First-principles data

overlayer of CH3C on Si-terminated NiSi2(111), 1.15 nm² of surface per periodic cell by rev-vdW-DF2 (remark: not checked against measurements) => average formation energy per adsorbate with respect to CH4 and H2 gases, 0.9 adsorbates/nm² 2.52 eV
Br(ads) layer on the Mo/Si-terminated (110) facet of tetragonal MoSi2, 1.25 nm² of surface per periodic cell by rev-vdW-DF2 (remark: not checked against measurements; the surface itself rearranges) => mean energy of formation per adsorbate from Br2(g) at 8.8 per nm² -1.56 eV, mean energy of formation per adsorbate from Br2(g) at 9.6 per nm² -1.50 eV, mean energy of formation per adsorbate from Br2(g) at 10.4 per nm² -1.35 eV
surface-bound Al(CH3) on the (211) facet of iridium, 1.09 nm² of surface per periodic cell by optB88-vdW//rev-vdW-DF2 (remark: not checked against measurements; a forced packing, past saturation) => average formation energy per adsorbate with respect to solid Al, CH4 gas and H2 gas, 11.9 adsorbates/nm² -1.15 eV, average formation energy per adsorbate with respect to solid Al, CH4 gas and H2 gas, 12.8 adsorbates/nm² -0.91 eV
surface-bound CH2CHCH2 on the (110) facet of molybdenum, 1.12 nm² of surface per periodic cell by rev-vdW-DF2 => average formation energy per adsorbate with respect to CH4 and H2 gases, 0.9 adsorbates/nm² 1.11 eV, average formation energy per adsorbate with respect to CH4 and H2 gases, 1.8 adsorbates/nm² 1.11 eV, average formation energy per adsorbate with respect to CH4 and H2 gases, 2.7 adsorbates/nm² 1.14 eV, average formation energy per adsorbate with respect to CH4 and H2 gases, 3.6 adsorbates/nm² 1.30 eV, average formation energy per adsorbate with respect to CH4 and H2 gases, 4.5 adsorbates/nm² 1.68 eV, average formation energy per adsorbate with respect to CH4 and H2 gases, 5.3 adsorbates/nm² 2.13 eV
an adlayer of CHC on Al-terminated θ-CuAl2(001), 1.46 nm² cell by rev-vdW-DF2 (remark: not checked against measurements; the surface itself rearranges; lies above a mixture of thinner and denser layers in rev-vdW-DF2; may be far too high, as forms that rebuild the surface were set aside; the thin slab's top layer has slid) => average formation energy per adsorbate with respect to CH4 and H2 gases, 6.8 adsorbates/nm² 3.47 eV
I overlayer of adatoms on Si-terminated CoSi2(111), 1.12 nm² of surface per periodic cell by r²SCAN+rVV10//rev-vdW-DF2 (remark: not checked against measurements) => mean energy of formation per adsorbate from I2(g) at 6.3 per nm² -1.46 eV, mean energy of formation per adsorbate from I2(g) at 7.2 per nm² -1.41 eV, mean energy of formation per adsorbate from I2(g) at 8.1 per nm² -1.35 eV
C5H5 adsorbate layer on the ruthenium (0001) surface, 1.59 nm² of surface per periodic cell by optB88-vdW//rev-vdW-DF2 (remark: not checked against measurements; lies above a mixture of thinner and denser layers in rev-vdW-DF2) => average formation energy per adsorbate with respect to CH4 and H2 gases, 3.8 adsorbates/nm² 4.59 eV
an adlayer of atomic H on Si/Ti-terminated C54-TiSi2(131) (axes a < b < c), 1.11 nm² cell by optB88-vdW//rev-vdW-DF2 (remark: not checked against measurements) => mean energy of formation per adsorbate from H2(g) at 16.3 per nm² -0.15 eV